| Crystal | Space group | System | Method | ΔE_ads of undissociated N2 at the r²SCAN level [eV] |
|---|---|---|---|---|
| Tb3GeSe2 | Immm | (010) surface | DFT-r2SCAN | -0.44 |
| MnAl4(121) surface | I4/m | - | DFT-r2SCAN | -0.14 |
| Y2Zn15Al2(10-11) surface | R-3m | - | DFT-r2SCAN | -0.49 |
| LaIrIn4 | Cmcm | (010) surface | DFT-r2SCAN | -0.33 |
| Ba11In6O3(001) surface | I4/mcm | - | DFT-r2SCAN | -0.63 |
| Ba2RhZn(0001) surface | P63/mmc | - | DFT-r2SCAN | -0.28 |
| Sc3SbTe2 | R-3m | (01-12) surface | DFT-r2SCAN | -1.08 |
| Na2AgIn3(100) surface | Pmm2 | - | DFT-r2SCAN | -0.13 |